Computed values

With r²SCAN+rVV10, we obtain for triclinic S29Ta14 (P1, triclinic) a formation energy of -1.14 eV/atom.

With DFT (r2SCAN), we obtain for monoclinic IrLu15O24 (C2, monoclinic) a formation energy of -3.60 eV/atom.

Calculations on Mg5Pd6Si (Cmmm) with DFT (r2SCAN) yield a formation energy of -0.70 eV/atom.

Calculations on KZr10O2N9 (P-3m1) (no spin) with DFT (r2SCAN) yield a formation energy of -2.09 eV/atom.